First-principles data

We ran HSE06 hybrid DFT on orthorhombic BaCa4Bi2O2 [Pmm2, orthorhombic] (remark: doubtful: the cell and its end members may not have kept one structure) and found that its energy of mixing from Ba5Bi2O2 and Ca5Bi2O2 in the P4/mmm structure is 50.49 meV/atom.